Relaxed structures from a DFT study of interstitial Cu at the Al core of the 30° Shockley partial in AlAs (F-43m)

They can include metastable forms and reference structures, such as a clean host or a free molecule. Learned potentials proposed many of the starting structures, and made any amorphous part.

The defect in the dipole's cell (Al288As288Cu, charge +1), relaxed in r2SCAN:
577
Lattice="21.4726 -19.6914 0.9582 20.3661 19.6914 -0.876 0 0 16.0645" pbc="T T T"
As 12.511 9.417 -0.372
Al 14.848 10.227 -0.252
Al 28.765 10.243 -0.312
As 17.216 6.144 -0.201
As 24.184 6.135 -0.169
Al 19.54 6.954 -0.168
Al 26.493 6.953 -0.224
As 19.512 9.412 -0.185
As 26.462 9.408 -0.232
Al 21.832 10.226 -0.18
As 14.874 12.693 -0.231
Al 17.209 13.507 -0.156
Al 24.146 13.501 -0.177
As 21.945 2.858 -0.085
Al 17.286 3.689 -0.133
Al 24.253 3.68 -0.107
As 21.832 12.684 -0.147
As 17.273 15.969 -0.069
As 24.168 15.96 -0.102
Al 15.239 0.419 0.043
Al 22.07 0.403 0.038
Al 19.609 16.806 -0.046
As 12.993 -0.457 0.129
Al 26.904 -2.867 0.241
Al 13.015 -2.92 0.283
As 29.332 -6.963 0.393
As 31.678 -3.635 0.399
Al 10.742 -6.303 0.465
Al 31.662 -6.119 0.487
As 10.777 -3.892 0.471
As 8.399 -7.008 0.594
Al 6.1 -2.897 0.711
Al 34.028 -2.873 0.797
As 6.147 -0.425 0.85
Al 3.908 0.447 0.956
As 34.111 -0.397 1.104
As 41.276 -0.422 1.061
Al 38.983 0.419 1.122
As 4.234 2.889 1.206
Al 6.595 3.688 1.274
As 6.651 6.148 1.376
Al 34.535 3.772 1.464
As 34.581 6.214 1.506
As 32.23 3.029 1.638
Al 8.998 6.933 1.559
Al 11.345 10.256 1.616
As 11.44 2.821 1.668
As 13.706 6.14 1.713
Al 29.948 7.016 1.66
As 29.936 9.46 1.677
As 9.596 -0.61 1.758
Al 13.764 3.681 1.789
Al 27.713 3.691 1.846
As 20.706 6.136 1.848
As 27.659 6.149 1.777
Al 16.038 6.955 1.794
Al 23.022 6.951 1.839
As 16.02 9.416 1.768
As 22.99 9.408 1.825
Al 18.349 10.229 1.822
Al 25.304 10.222 1.785
As 25.297 12.678 1.815
As 18.458 2.864 1.898
As 25.416 2.861 1.906
Al 20.775 3.679 1.912
As 18.363 12.69 1.854
Al 20.687 13.51 1.872
Al 23.058 16.805 1.934
As 30.045 -0.445 1.968
Al 25.553 0.406 2.029
As 20.738 15.971 1.955
As 16.306 -0.412 2.106
As 23.252 -0.421 2.052
Al 11.786 0.407 2.058
Al 18.61 0.412 2.061
As 18.762 -16.812 2.202
Al 21.079 -15.981 2.166
As 21.142 -13.522 2.246
As 21.078 -3.689 2.187
Al 16.438 -2.868 2.214
Al 23.394 -2.875 2.193
Al 16.527 -12.68 2.303
Al 23.466 -12.705 2.256
As 16.529 -10.227 2.331
As 23.488 -10.245 2.285
Al 18.844 -9.416 2.286
Al 25.815 -9.434 2.33
As 18.821 -6.96 2.271
As 25.806 -6.973 2.304
Al 21.138 -6.146 2.255
As 14.139 -3.702 2.31
As 28.089 -3.698 2.288
Al 30.409 -2.85 2.333
Al 32.152 0.689 2.331
Al 14.18 -6.16 2.352
Al 28.133 -6.157 2.377
Al 9.563 -3.011 2.398
As 30.493 -10.28 2.474
Al 11.891 -9.443 2.464
As 11.878 -6.997 2.497
As 32.837 -6.956 2.525
Al 7.237 -6.202 2.613
Al 35.178 -6.161 2.721
As 7.252 -3.751 2.668
Al 7.498 0.418 2.737
As 35.23 -3.69 2.8
Al 37.584 -2.883 2.895
As 2.838 -0.422 2.973
Al 0.549 0.423 3.028
As 37.758 -0.418 3.075
Al 35.469 0.434 3.184
As 7.817 2.827 3.267
As 35.653 2.889 3.433
Al 33.428 7.008 3.538
Al 10.187 3.592 3.609
As 10.18 6.076 3.595
As 12.512 9.415 3.647
Al 31.131 3.837 3.684
As 31.099 6.266 3.664
Al 12.51 6.938 3.699
Al 28.776 10.252 3.7
As 14.944 2.859 3.837
As 28.882 2.861 3.84
As 17.211 6.135 3.817
As 24.19 6.138 3.845
Al 26.498 6.964 3.79
As 19.514 9.41 3.831
As 26.469 9.419 3.783
Al 14.845 10.236 3.763
Al 21.835 10.228 3.837
As 14.864 12.705 3.785
Al 24.162 13.511 3.839
As 21.947 2.86 3.93
Al 17.277 3.677 3.889
Al 24.252 3.682 3.907
Al 19.537 6.95 3.85
As 21.844 12.69 3.869
Al 17.198 13.515 3.86
As 17.25 15.979 3.947
As 24.215 15.976 3.912
Al 22.092 0.405 4.05
Al 28.97 0.384 4.011
Al 19.584 16.807 3.97
As 19.795 -0.417 4.063
As 26.676 -0.425 4.072
Al 15.086 0.412 4.083
As 22.221 -16.808 4.168
Al 17.605 -15.982 4.22
Al 24.552 -15.98 4.18
As 17.607 -3.692 4.218
As 24.57 -3.698 4.224
Al 19.913 -2.872 4.187
As 12.748 -0.425 4.194
As 17.665 -13.521 4.296
As 24.624 -13.521 4.267
Al 19.983 -12.7 4.261
Al 26.958 -12.708 4.333
As 19.998 -10.24 4.292
Al 22.319 -9.425 4.29
As 15.353 -6.969 4.343
As 22.303 -6.966 4.272
Al 24.626 -6.156 4.298
Al 17.661 -6.148 4.281
Al 12.957 -2.879 4.304
Al 26.889 -2.873 4.263
As 13.067 -10.245 4.44
As 26.992 -10.243 4.351
Al 15.374 -9.421 4.352
As 29.34 -6.952 4.407
As 31.699 -3.596 4.397
Al 29.328 -9.429 4.458
Al 10.687 -6.142 4.489
Al 31.669 -6.089 4.497
As 10.644 -3.652 4.502
As 8.392 -6.988 4.609
Al 6.172 -2.896 4.722
Al 34.074 -2.858 4.817
As 6.432 -0.43 4.816
Al 4.091 0.416 4.942
Al 32.263 0.673 4.92
As 41.188 -0.418 5.077
Al 38.89 0.421 5.137
As 34.408 -0.44 5.218
As 4.264 2.872 5.213
Al 6.613 3.678 5.273
As 6.661 6.142 5.38
Al 34.558 3.774 5.477
As 34.591 6.216 5.528
Al 9.002 6.934 5.567
Al 11.344 10.263 5.629
As 11.395 2.792 5.709
As 32.275 3.007 5.658
As 13.694 6.122 5.734
Al 29.943 7.027 5.689
As 29.934 9.468 5.697
Al 13.74 3.656 5.815
Al 27.707 3.693 5.831
As 27.656 6.151 5.791
Al 16.029 6.947 5.809
As 16.016 9.411 5.78
As 22.99 9.405 5.841
Al 18.346 10.228 5.834
Al 25.304 10.217 5.803
As 25.292 12.671 5.836
As 18.465 2.864 5.913
As 25.41 2.861 5.92
Al 20.782 3.678 5.929
As 20.709 6.135 5.864
Al 23.025 6.948 5.854
As 18.362 12.69 5.863
Al 20.687 13.512 5.881
Al 23.06 16.812 5.933
As 30.273 -0.365 5.997
Al 18.628 0.411 6.049
As 20.74 15.974 5.957
As 16.329 -0.418 6.061
As 23.23 -0.424 6.083
Al 25.522 0.405 6.06
As 18.737 -16.812 6.215
Al 21.061 -15.981 6.181
As 21.075 -3.691 6.21
Al 16.44 -2.873 6.214
Al 23.39 -2.877 6.214
As 21.135 -13.521 6.261
Al 16.533 -12.677 6.321
Al 23.459 -12.697 6.272
As 23.489 -10.238 6.301
Al 18.845 -9.415 6.306
Al 25.818 -9.425 6.348
As 18.82 -6.959 6.293
As 25.817 -6.961 6.319
Al 21.136 -6.147 6.275
As 14.141 -3.709 6.288
As 28.119 -3.671 6.296
Al 30.444 -2.802 6.334
Al 11.657 0.393 6.276
As 16.531 -10.225 6.353
Al 11.891 -9.447 6.448
As 11.881 -7.002 6.444
Al 14.184 -6.165 6.352
Al 28.146 -6.137 6.39
As 30.495 -10.279 6.487
As 32.834 -6.947 6.537
Al 7.233 -6.214 6.641
Al 9.534 -3.008 6.635
Al 35.175 -6.159 6.749
As 7.229 -3.767 6.722
As 35.223 -3.693 6.844
Al 37.576 -2.877 6.927
As 2.857 -0.411 6.913
Al 0.556 0.424 6.989
Al 7.365 0.443 6.959
As 37.764 -0.417 7.157
As 9.538 -0.602 7.257
Al 35.475 0.449 7.263
As 7.778 2.862 7.304
As 35.663 2.902 7.462
Al 10.164 3.611 7.639
As 10.171 6.089 7.613
Al 33.424 7.019 7.552
Al 31.111 3.778 7.666
As 31.11 6.224 7.669
Al 12.506 6.943 7.715
As 12.511 9.419 7.66
Al 28.765 10.243 7.72
As 14.966 2.862 7.849
As 28.853 2.889 7.845
As 17.216 6.145 7.83
Al 26.496 6.95 7.809
As 19.511 9.413 7.846
As 26.464 9.406 7.802
Al 14.848 10.229 7.778
As 14.874 12.695 7.798
Al 29.019 0.442 7.945
Al 17.286 3.69 7.9
Al 24.259 3.677 7.928
As 24.186 6.133 7.865
Al 19.54 6.955 7.864
Al 21.832 10.227 7.852
As 21.831 12.686 7.884
Al 17.208 13.511 7.875
Al 24.146 13.502 7.855
As 24.166 15.961 7.929
As 21.949 2.857 7.952
As 17.271 15.973 7.958
Al 19.606 16.808 7.984
As 19.768 -0.412 8.092
As 26.729 -0.413 8.057
Al 15.239 0.419 8.076
Al 22.08 0.403 8.083
As 22.222 -16.809 8.172
Al 17.609 -15.977 8.245
Al 24.557 -15.982 8.181
As 17.592 -3.685 8.237
As 24.583 -3.69 8.237
Al 19.903 -2.867 8.206
As 12.993 -0.457 8.162
As 17.67 -13.517 8.315
As 24.626 -13.523 8.273
Al 19.986 -12.697 8.279
Al 26.963 -12.718 8.342
As 20.004 -10.238 8.308
Al 22.324 -9.422 8.307
As 22.31 -6.963 8.287
Al 17.652 -6.142 8.299
Al 24.634 -6.149 8.312
Al 13.015 -2.92 8.315
Al 26.905 -2.865 8.268
As 26.993 -10.25 8.365
Al 15.364 -9.415 8.369
As 15.338 -6.959 8.363
As 29.338 -6.954 8.422
As 31.688 -3.603 8.413
As 13.048 -10.221 8.458
Al 29.327 -9.432 8.472
Al 10.742 -6.303 8.498
Al 31.666 -6.091 8.513
As 10.777 -3.892 8.504
As 8.399 -7.008 8.626
Al 6.099 -2.897 8.741
Al 34.042 -2.833 8.845
As 6.143 -0.424 8.879
Al 3.904 0.447 8.983
As 41.272 -0.42 9.089
Al 38.977 0.418 9.147
As 34.224 -0.38 9.223
As 4.232 2.889 9.236
Al 6.593 3.689 9.305
As 6.651 6.149 9.408
Al 34.55 3.767 9.496
As 34.587 6.211 9.539
Al 8.997 6.934 9.59
Al 11.344 10.261 9.646
As 11.439 2.821 9.7
As 32.238 3.044 9.667
As 13.705 6.14 9.745
Al 29.951 7.021 9.69
As 29.937 9.463 9.71
As 9.594 -0.61 9.789
Al 13.763 3.681 9.82
As 27.665 6.147 9.812
Al 16.037 6.955 9.825
As 16.02 9.416 9.798
Al 25.304 10.222 9.817
As 25.296 12.679 9.846
As 18.458 2.865 9.93
As 25.428 2.86 9.944
Al 20.775 3.681 9.944
Al 27.725 3.688 9.874
As 20.706 6.137 9.88
Al 23.022 6.952 9.87
As 22.99 9.409 9.857
Al 18.349 10.23 9.852
As 18.363 12.691 9.884
Al 20.686 13.511 9.903
As 30.086 -0.436 9.987
As 20.737 15.972 9.985
Al 23.057 16.806 9.965
As 16.306 -0.411 10.139
As 23.282 -0.416 10.095
Al 11.785 0.407 10.089
Al 18.61 0.413 10.095
Al 25.595 0.406 10.076
As 18.757 -16.812 10.231
Al 21.074 -15.981 10.196
As 21.085 -3.685 10.22
Al 16.439 -2.867 10.247
Al 23.402 -2.872 10.228
Al 32.222 0.674 10.222
As 21.142 -13.522 10.277
Al 16.53 -12.679 10.336
Al 23.466 -12.704 10.287
As 23.49 -10.243 10.317
Al 18.847 -9.414 10.319
As 18.824 -6.957 10.303
As 25.81 -6.969 10.335
Al 21.141 -6.143 10.287
As 14.14 -3.701 10.343
As 28.097 -3.692 10.316
As 16.532 -10.226 10.364
Al 25.817 -9.431 10.362
Al 14.181 -6.159 10.384
Al 28.138 -6.152 10.406
Al 9.562 -3.011 10.429
Al 30.419 -2.847 10.352
As 30.493 -10.278 10.506
Al 11.893 -9.442 10.497
As 11.879 -6.995 10.53
As 32.837 -6.948 10.551
Al 7.237 -6.201 10.645
As 7.251 -3.75 10.7
Al 35.182 -6.166 10.755
As 35.241 -3.699 10.833
Al 7.495 0.418 10.767
Al 37.595 -2.886 10.932
As 2.839 -0.421 11.003
As 37.813 -0.428 11.136
Al 0.551 0.424 11.056
Al 35.526 0.403 11.204
As 7.816 2.827 11.298
As 35.666 2.873 11.468
Al 10.186 3.592 11.641
As 10.179 6.076 11.627
Al 33.438 7.012 11.569
Al 31.147 3.856 11.71
As 31.107 6.28 11.696
Al 12.509 6.938 11.73
As 12.511 9.414 11.676
Al 28.775 10.253 11.733
As 17.21 6.136 11.848
Al 26.498 6.965 11.82
As 26.469 9.42 11.815
Al 14.846 10.229 11.795
As 14.868 12.696 11.816
As 14.943 2.86 11.868
As 28.905 2.879 11.882
Al 17.275 3.678 11.92
Al 24.254 3.684 11.937
As 24.19 6.14 11.877
Al 19.536 6.951 11.881
As 19.513 9.411 11.863
Al 21.834 10.229 11.869
As 21.844 12.691 11.9
Al 17.202 13.508 11.894
Al 24.161 13.512 11.871
As 24.215 15.977 11.944
As 21.949 2.861 11.961
As 17.258 15.97 11.983
Al 19.59 16.804 12.005
As 19.799 -0.415 12.094
As 26.76 -0.41 12.128
Al 15.084 0.412 12.114
Al 22.098 0.407 12.079
Al 29.07 0.418 12.05
As 22.22 -16.807 12.198
Al 24.551 -15.979 12.21
Al 19.916 -2.869 12.219
As 12.746 -0.424 12.226
Al 17.609 -15.983 12.254
As 17.669 -13.52 12.329
As 24.625 -13.52 12.298
Al 19.986 -12.698 12.293
As 20.002 -10.237 12.324
Al 22.323 -9.421 12.322
As 22.309 -6.96 12.304
Al 17.664 -6.145 12.313
Al 24.634 -6.148 12.33
As 17.609 -3.69 12.25
As 24.586 -3.688 12.257
Al 12.956 -2.878 12.335
Al 26.909 -2.867 12.296
Al 26.959 -12.707 12.365
As 26.993 -10.242 12.383
Al 15.377 -9.418 12.384
As 15.355 -6.966 12.376
As 29.342 -6.95 12.438
As 31.7 -3.596 12.429
As 13.071 -10.241 12.473
Al 29.328 -9.429 12.49
Al 10.687 -6.141 12.521
Al 31.672 -6.092 12.528
As 10.643 -3.651 12.534
As 8.392 -6.987 12.641
Al 6.171 -2.895 12.754
Al 34.078 -2.884 12.845
As 6.432 -0.43 12.848
Al 32.321 0.744 12.794
Al 4.092 0.416 12.974
As 41.214 -0.422 13.118
Al 38.926 0.422 13.18
As 4.263 2.872 13.244
As 34.444 -0.459 13.271
Al 6.612 3.677 13.304
As 6.66 6.141 13.412
Al 34.586 3.777 13.505
As 34.598 6.219 13.561
Al 9.002 6.932 13.599
As 11.395 2.791 13.741
As 32.293 3.027 13.696
Al 29.944 7.029 13.722
As 29.934 9.469 13.73
Al 11.344 10.258 13.66
Al 13.739 3.656 13.846
As 13.693 6.121 13.765
As 27.656 6.155 13.822
Al 16.029 6.945 13.842
As 16.016 9.408 13.813
Al 25.303 10.218 13.834
As 18.463 2.865 13.943
Al 27.705 3.698 13.867
As 20.707 6.136 13.895
Al 23.023 6.95 13.885
As 22.989 9.406 13.873
Al 18.346 10.225 13.868
As 18.364 12.687 13.898
As 25.291 12.672 13.868
Al 20.688 13.509 13.915
As 25.41 2.863 13.951
Al 20.779 3.68 13.958
As 20.743 15.971 13.992
Al 23.063 16.811 13.967
As 16.327 -0.417 14.091
As 23.239 -0.421 14.109
As 30.387 -0.367 14.14
Al 18.624 0.412 14.076
Al 25.534 0.408 14.085
Al 21.067 -15.979 14.215
As 21.079 -3.688 14.241
Al 16.439 -2.872 14.245
Al 23.394 -2.874 14.244
As 18.745 -16.81 14.25
As 21.138 -13.519 14.294
Al 23.462 -12.695 14.305
As 23.491 -10.235 14.333
Al 18.848 -9.412 14.338
As 18.822 -6.956 14.325
Al 21.139 -6.145 14.306
As 14.14 -3.709 14.32
As 28.129 -3.665 14.334
Al 11.656 0.393 14.308
Al 16.539 -12.673 14.353
As 16.534 -10.222 14.386
Al 25.82 -9.422 14.38
As 25.821 -6.957 14.352
Al 14.184 -6.165 14.383
Al 28.151 -6.137 14.424
Al 30.465 -2.835 14.391
As 30.494 -10.281 14.519
Al 11.892 -9.445 14.479
As 11.881 -7 14.475
As 32.834 -6.953 14.569
Al 7.232 -6.213 14.674
Al 9.534 -3.007 14.667
Al 35.178 -6.174 14.78
As 7.229 -3.767 14.755
As 35.23 -3.708 14.871
As 2.866 -0.413 14.949
Al 37.584 -2.89 14.961
Al 0.569 0.423 15.029
Al 7.365 0.443 14.992
As 37.793 -0.429 15.193
Cu 32.665 0.022 15.173
As 9.538 -0.602 15.29
Al 35.523 0.455 15.294
As 7.778 2.862 15.336
As 35.672 2.904 15.503
As 10.171 6.088 15.646
Al 33.423 7.019 15.582
Al 10.164 3.61 15.672
Al 31.105 3.774 15.709
As 31.109 6.22 15.701
Al 12.506 6.941 15.747
As 14.966 2.861 15.881
As 28.846 2.889 15.879
Al 28.998 0.446 16.015
As 19.762 -0.413 16.118
As 26.714 -0.417 16.088
As 22.226 -16.809 16.206
Al 24.559 -15.983 16.215
Al 19.901 -2.868 16.235
Al 17.62 -15.974 16.281
As 17.672 -13.515 16.348
As 24.626 -13.524 16.306
Al 19.989 -12.696 16.312
As 20.004 -10.237 16.341
Al 22.325 -9.422 16.339
As 22.31 -6.963 16.319
Al 24.633 -6.15 16.345
Al 17.651 -6.143 16.331
As 17.59 -3.685 16.268
As 24.583 -3.691 16.269
Al 26.962 -12.72 16.374
As 26.991 -10.253 16.397
Al 15.363 -9.416 16.401
As 15.337 -6.96 16.395
As 13.047 -10.221 16.488
Al 29.324 -9.44 16.505
